Formula & Case & Method & Remark & E_f/adsorbate (mean) at 8.1 per nm², gas references CH4, NH3 and H2 [eV] & E_f/adsorbate (mean) at 10.6 per nm², gas references CH4, NH3 and H2 [eV] \\
\hline
adlayer of CN on Al/Cu-terminated η2-CuAl(001) (axes b < c < a) & 1.23 nm² surface supercell & r2SCAN+rVV10//rev-vdW-DF2 & not checked against measurements; the surface itself rearranges; at best metastable in rev-vdW-DF2; may be far too high, as forms that rebuild the surface were set aside & 2.75 & 3.11 \\